compound & symmetry & method & remark & result \\
\hline
TiPt8Zn2 intermetallic & C2/m, no. 12 & DFT (r2SCAN) & - & reflectance at a wavelength of 450 nm 64 %; reflectance at a wavelength of 550 nm 63 %; reflectance at a wavelength of 633 nm 63 %; reflectance at a wavelength of 650 nm 63 % \\
Si2(CN2)N2 & Aea2, no. 41 & DFT (r2SCAN) & elastically unstable & stiffness matrix element C44 -8.0 GPa; stiffness matrix element C55 88.2 GPa; stiffness matrix element C66 -8.0 GPa \\